Computed values

SSeSn, sheet by MACE-MPA-0 (machine-learned potential) → average two-dimensional elastic modulus E2D 53.84 N/m
Hf3O8V [P-4m2] by PET-OMat-S (machine-learned potential) (remark: without LO-TO splitting) → maximum zone-center phonon frequency (no LO-TO splitting) 680 cm^-1
Heusler InMgNi2 by AM05 → calculated VBM–CBM gap 0.00 eV
LiMn2F7 [C2/c] by r2SCAN → calculated k-mesh bandgap (can be wider than the actual bandgap, values under 0.1 eV given as 0) 0.92 eV